Calculated properties

PW91 predicts that simple cubic Ge (space group Pm-3m) has an average DOS within approximately ±0.4 eV of the Fermi level of 0.490 states/eV per atom and a highest phonon frequency at q = 0 for the cell used in the calculation of 135.6 1/cm.

LAK predicts that MoSTe (space group P3m1) has an average DOS within approximately ±0.4 eV of the Fermi level of 0.112 states/eV per atom.

r2SCAN meta-GGA predicts that LaMnO3 (space group Pnma) (+0.8% biaxial strain in the (001) plane) has an average DOS within approximately ±0.4 eV of the Fermi level of 0.114 states/eV per atom, a near-EF spin polarization of 99.97 %, a largest local magnetic moment (spin contribution) of 3.770 Bohr magnetons, an E_strained − E_unstrained of 0.933 meV atom⁻¹ and an average in-plane stress (tensile positive) of 1.877 GPa. Experimentally, unstrained LaMnO3 (Pnma) has an ordered moment of 3.7 μB (for Mn).

TPSS predicts that Mn2PCl (space group P4mm) (on the lattice of Mn2AsCl) (remark: doubtful) has an average DOS within approximately ±0.4 eV of the Fermi level of 0.260 states/eV per atom.